Calculations on a supported Au_6 cluster on 1L SnS2 (1T polytype) (no reaction with the surface) with r²SCAN+rVV10 (remark: this method missed its lab check) yield a heaped or upright minus flat-lying energy difference of 0.06 eV.

With RPBE//rev-vdW-DF2, we obtain for the reaction Ru(acac)2(CO)2* → Ru(acac)(CO)2* + acac* on Ru(0001) precovered with 23.9 B per nm² (1.59 nm² cell, acac: acetylacetonate) (remark: the surface itself rearranges; the search may have missed a lower arrangement of the layer; only an estimate, as no saddle converged; the clean surface's value is doubtful; it binds differently on the clean surface) a coverage-induced shift of the transition-state energy from its clean-surface value, both relative to the gas phase of 1.22 eV.

Calculations on a 4-atom Pt cluster on θ-TaN(0001) with a full layer of NH in the sites of the next N (putative global minimum, unreacted with the surface) with r²SCAN+rVV10 (remark: this method missed its lab check; a larger cell may hold a lower, longer shape; rests on an intact structure that is metastable against reacting with the surface; the program warned about an electronic state; the slab's magnetism may be an artefact; an idealized termination) yield an E_b/n relative to isolated adatoms (positive = attractive) of 1.57 eV, an energy cost of splitting off one atom as an isolated adatom of 2.08 eV, an E/atom above the bulk metal of 2.54 eV, an E_b/n relative to isolated gas-phase atoms (positive = bound) of 3.57 eV and a fragmentation energy into adsorbed clusters of 2 and 2 atoms of 2.65 eV.

With PBEsol ΔSCF on r²SCAN+rVV10 geometries, we obtain for a surface O atom (bonded to 3 Hf, and to Ti of the adsorbate; 1.1 Å below the adsorbate-free surface's top heavy atom) beside the adsorbed product of the step Ti(OiPr)4 → Ti(OiPr)3* + OiPr* on bare (-111) surface of monoclinic HfO2 (surface concentration Γ = 0.76 nm⁻²) (remark: its lab check passed, but had no case like this; the product may have lower forms) an O 1s core-level binding energy (CLBE, from the surface's pre-adsorption vacuum level, aligned to one measured peak) of 535.64 eV and an O 1s binding energy shift relative to the substrate peak of -0.01 eV.

With harmonic transition-state theory on optB88-vdW//rev-vdW-DF2, we obtain for the elementary step SiH4* → SiH3* + H* on the Si termination of TaSi2(10-12) at 9.2 nm⁻² Cl precoverage (lateral cell area: 1.53 nm²) (remark: the same calculation in rev-vdW-DF2 missed its lab check on clean surfaces' barriers; the surface itself rearranges; an adsorbed state may be short-lived; the layer has a lower arrangement that the search missed; the layer rearranges into a higher form than its reference, and a lower one may exist; may include a further rebuilding of the surface; the layer is metastable) a log10 k_fwd (s⁻¹) at 200 °C of -2.9, a log10 k_fwd (s⁻¹) at 300 °C of -0.8 and a log10 k_fwd (s⁻¹) at 400 °C of 0.8.

Calculations on an As dangling bond (backed by one As, one Ga and one In) with added Br near the interface of Al2O3 on As-terminated In0.5Ga0.5As(001) (0.9 Å beneath the top (001) surface of In0.5Ga0.5As, As-terminated, in contact with Al2O3, interface 1) with HISS (remark: one site in one model; the site was built around H, so may be tight; a lower structure may be missing; the passivant also bonds to other atoms; not checked against measurements) yield an energy of reaction for passivation, with the atomic chemical potential fixed by Br2 molecules and E_F at the centre of the In0.5Ga0.5As band gap (negative if energy is released) of -0.95 eV and a passivation energy ΔE_pass with HBr as precursor and 1/2 H2 as by-product (negative = exothermic), E_F at midgap of In0.5Ga0.5As of -0.39 eV.

Calculations on Al on Ga's site next to Li on Ga's site in β-Ga2O3 (C2/m) (charge +1, spin 3/2, on the Ga site with 4 O at a mean 1.84 Å and the Ga site with 6 O at a mean 2.00 Å, about C1 symmetry, nucleus: O with 2 Ga at 1.89 to 2.01 Å and 1 Li at 1.93 Å, 3.05 Å from the atom with the most spin) with HSE06 (remark: the ground state is unsure) yield a ¹⁷O A_iso of -20.2 MHz, a uniaxial hyperfine constant b of the oxygen-17 nucleus (A∥ = a + 2b) of -41.7 MHz, a ¹⁷O quadrupolar coupling constant C_Q of -12.2 MHz, a η_Q of 0.51, a net spin within the atom's Voronoi cell of 0.819 electrons and a net s-electron spin within the atom's projector augmented-wave sphere of 0.013 electrons.

Calculations on the reaction O-H* + InMe2Cl → O-InMeCl* + CH4 (first ligand exchange) on hydroxylated bixbyite In2O3(111) (3.4 bridging OH nm⁻²) (lateral cell area of 1.78 nm²) with transition-state theory on RPBE//r²SCAN+rVV10 (remark: r2SCAN+rVV10 missed its lab check on barriers; a higher saddle may lie on the way) yield a log rate (base 10, s⁻¹ per free site) with the gas at 1 Torr as the initial state, at 400 °C of -2.5, a log10[k(100 °C)/s⁻¹], starting from the adsorbed state of 3.1, a log10[k(200 °C)/s⁻¹], starting from the adsorbed state of 5.5, a log10[k(300 °C)/s⁻¹], starting from the adsorbed state of 7.0 and a log10[k(400 °C)/s⁻¹], starting from the adsorbed state of 8.1.

Calculations on N_O near the SiO2/Si3N4 interface (0.3 Å into the amorphous Si3N4 from interface 2, at a site bonded to 2 Si, Fermi level at the VBM of amorphous Si3N4, against N2 molecules and O2 molecules) with HISS (remark: one site in one model; not checked against measurements) yield an E^f (q = +1) of 4.41 eV, an E^f (q = 0) of 5.14 eV and an E^f (q = -1) of 7.15 eV.

Calculations on octafluorocyclobutane adsorbed on bare β-Si3N4(0001) (adsorbed without dissociation, 0.67/nm²) with RPBE-D3//r²SCAN+rVV10 (remark: not checked against measurements; the surface is metastable, as it has a lower form; at best metastable, as a reacted form is lower in r2SCAN+rVV10) yield an E_ads (negative for stable adsorption) of -0.24 eV.

Calculations on C/h-BN (one atom on a pristine free-standing monolayer) with HSE06-D3(BJ) on r²SCAN+rVV10 geometries (remark: r2SCAN+rVV10 missed the one such barrier measured; bonds of the sheet break open; a trap on the path costs more to leave; the atom probably desorbs more easily than it passes; assumes that the spin changes freely; partly strain, at r2SCAN+rVV10's lattice constant) yield an energy barrier from its landing spot through the sheet to the opposite side of 1.95 eV.

Calculations on a Si monovacancy neighboring a P substitutional on Si in zinc-blende SiGe (atomically ordered alloy, net magnetization 1 μB/cell (q = 0), 2 μB/cell (q = -1)) with HSE06 (remark: the spin is unsure; the same atoms are lower as another defect; such barriers missed their lab check, and real ones can be far lower) yield a nonradiative electron capture barrier in the Marcus approximation, charge state 0 before capture of 0.45 eV and a Marcus activation energy for hole capture by the defect in charge state -1 of 0.24 eV.

With r²SCAN-D4/SMD//B3LYP-D4, we obtain for the Si–H bond of Si(GeH3)3–H, a SiGe cluster model, cleaved by acid hydrolysis with H3O⁺ in water (direct mechanism with no adduct intermediate, 3 additional explicit waters, etchant concentration 1 mol/L) (remark: this method missed its lab check; probably too high, as the hydronium must stay beside the bond) a free energy of the pre-reaction complex with respect to the isolated reactants at 25 °C of 36.5 kJ mol⁻¹, a Gibbs energy of the activated complex minus that of the isolated reactants at 25 °C (Si–O formation and Si–H rupture with 3-fold hydrogen transfer) of 130.5 kJ mol⁻¹ and a product-complex free energy at 25 °C, referenced to the free reactants of 0.4 kJ mol⁻¹.

Calculations on a Se substitutional on As neighboring a N substitutional on As in zinc-blende gallium(III) arsenide (charge 0, spin 1/2, about Cs symmetry, nucleus: Ga with 1 N at 2.07 Å and 3 As at 2.49 to 2.50 Å, 3.29 Å from the atom with the most spin) with HSE06 (remark: this charge is never the stable one; the cell is far too small for this state) yield a net spin within the atom's Voronoi cell of 0.036 electrons, a net s-electron spin within the atom's projector augmented-wave sphere of 0.010 electrons, a net p-electron spin within the atom's projector augmented-wave sphere of 0.013 electrons and a N_d↑ − N_d↓ in the atom's PAW sphere of 0.001 electrons.

With r²SCAN-D4/SMD//B3LYP-D4, we obtain for OH⁻-mediated Si–O bond scission in the SiO2 model cluster Si(OSiH3)(OH)2-OSiH3 in water (4 additional explicit H₂O, etchant at 1 mol L⁻¹, associative reaction path) (remark: this method missed its lab check) a free energy of the pre-reaction complex with respect to the isolated reactants at 25 °C of -26.9 kJ mol⁻¹, a G(TS1) − G(separated reactants) for Si–O bond formation with H transfer at 25 °C of 39.0 kJ mol⁻¹, a ΔG(separated reactants → intermediate adduct) at 25 °C of 0.0 kJ mol⁻¹, a Gibbs free energy change ΔG on going from the separated reactants to the second TS (Si–O scission) at 25 °C of 20.5 kJ mol⁻¹ and a product-complex free energy at 25 °C, referenced to the free reactants of -26.2 kJ mol⁻¹.

Calculations on Al(CH3)Cl on Al-terminated Ni2Al3(10-11) with RPBE//rev-vdW-DF2 (remark: the same calculation in rev-vdW-DF2 missed its lab check) yield a formation energy relative to Al(s), CH4(g), HCl(g) and H2(g) of -1.14 eV.

With CCSD(T)//ωB97X-D3(BJ), we obtain for the gas-phase dissociative electron attachment e⁻ + GaCpMe2 → GaCpMe⁻ (rearranged) + CH3 (remark: not checked against measurements) a thermochemical threshold at 0 K of 1.46 eV.

With GGA-PBEsol, we obtain for the band of the skeletal bend at Al bonded to C and three O (the lower in wavenumber of 2 such; 2 modes per cell) at the reacting site before the step O-AlMe(OiPr)* + H2O → O-Al(OH)(OiPr)* + CH4 (earlier: AlMe2(OiPr) monomer binds at O-H and loses Me as CH4) on amorphous InGaZnO4 with 6.9 OH/nm² (A_cell = 1.2 nm²) (remark: not checked against measurements; one small patch, and a learned potential made the glass) an I_IR per cell (E ⊥ surface) of 9.6 km/mol.

Calculations on zinc blende GaN with Ca on 8.33% of the cation sites and Nb on 4.17% of the cation sites (stress-free, one quasi-random Ga42Ca4Nb2N48 cell) with r²SCAN+rVV10 yield an effective CN of N of 3.8 and an average first-shell bond length of N of 1.958 Å.

Calculations on Si–N bond cleavage in the silicon nitride cluster model Si(NH2)2(OH)-NH2 by HF with H3PO4 in aqueous solution (associative alternative to the most favorable pathway found, 1 M etchant as a preformed complex, 3 added explicit waters) with LC-ωPBE-D3(BJ)/SMD//B3LYP-D4 (remark: this method missed its lab check; ωB97M-V's Si-N barriers are far below those from measured etch rates) yield a ΔG‡ at 25 °C (maximum rise in G from the reactants or any prior minimum) of 42.2 kJ mol⁻¹.

Calculations on V_O + 2 H near the a-Al2O3/a-SiO2 interface (5.2 Å from interface 1 on the amorphous Al2O3 side) with HSE06 (remark: one site in one model) yield a M_tot (spin) for charge state 0 of 0.00 μ_B.

With r²SCAN-D4//ωB97X-D3(BJ), we obtain for the gas-phase dissociative electron attachment e⁻ + VO(OEt)3 → VO(OEt)2⁻ + OEt (remark: not checked against measurements; a structure keeps a stray imaginary mode) a thermochemical threshold at 0 K of 2.85 eV.

Calculations on one Nb atom filling a single W vacancy 5.1 Å beneath the Si-terminated (112) facet of tetragonal-phase WSi2 with rev-vdW-DF2 yield a Nb height above the topmost atoms of the clean surface of -5.10 Å, an off-center displacement of Nb of 0.01 Å, a distance between Nb and the closest Si atom of 2.60 Å, a distance between Nb and the closest W atom of 3.22 Å, a Bader effective charge of Nb of 0.72 e and a largest shift in a host atom's position of 0.18 Å.

Calculations on the solute Cu on the (111) surface of Co (Fm-3m) (unreconstructed, with the B step (close-packed, with a triangular microfacet), on the vicinal (332) surface with terraces 11.3 Å wide, one Cu per 7.3 Å of step, with Cu as an adatom on the terrace, in an hcp hollow) with GGA-PBEsol (remark: converged only to about 0.04 eV) yield a change in work function (Φ − Φ_clean) of -0.41 eV.